{"compound": "(101) TbZrSb surface", "space_group": "I4/mmm, no. 139", "system": "terminated by a half layer of Zr, with Tb beneath", "method": "r2SCAN+rVV10", "surface energy [J/m2]": 1.7}
{"compound": "La6As5Te", "space_group": "C2/m", "system": "(131) surface, ending in La6As5Te over La", "method": "r2SCAN+rVV10", "surface energy [J/m2]": 0.8}
{"compound": "(001) Ca2Pt2Ag surface", "space_group": "Immm, no. 71", "system": "Ca-terminated, with Pt2Ag beneath", "method": "DFT (r2SCAN)", "surface energy [J/m2]": 1.0}
{"compound": "(101) LaSbTe surface", "space_group": "P4/nmm, no. 129", "system": "Te-terminated, with Sb beneath", "method": "r2SCAN+rVV10", "surface energy [J/m2]": 0.8}
{"compound": "(201) Ba2CuSi2O7 surface", "space_group": "P-421m, no. 113", "system": "terminated by O (out of SiO), with a half layer of O, a half layer of O, SiO, Si (out of SiO) and 2 Ba beneath", "method": "DFT (r2SCAN)", "surface energy [J/m2]": 0.8}
{"compound": "(001) beta-La2WO6 surface", "space_group": "P212121, no. 19", "system": "O-terminated, with O and 2 O beneath", "method": "DFT (r2SCAN)", "surface energy [J/m2]": 0.7}
{"compound": "(001) Ba3SiI2 surface", "space_group": "Fddd, no. 70", "system": "terminated by a half layer of Ba, with I beneath", "method": "r2SCAN+rVV10", "surface energy [J/m2]": 0.6}
{"compound": "(001) Ag2HgGeSe4 surface", "space_group": "I-42m, no. 121", "system": "terminated by a half layer of Ag, with 2 Se beneath", "method": "r2SCAN+rVV10", "surface energy [J/m2]": 0.3}